NbKO$_{2}$S (space group P4mm), under biaxial strain of +1.5% in the (001) plane by MACE-MPA-0 (machine-learned potential) => strain energy E$_{s}$ 4.948 meV/atom, average of the two in-plane principal stresses (tension taken as positive) 2.691 GPa
Ti2GeO (space group Cmmm) by TPSS => calculated VBM–CBM gap 0.00 eV
Ba2SrTi3O9 (space group Amm2) by PBEsol => m$_{e}$* 0.64 mₑ
ordered Sc$_{0.25}$In$_{0.25}$Al$_{0.5}$N (space group P2/m), under biaxial strain of -2% in the (001) plane by PBE => V/N 10.0 A^3/atom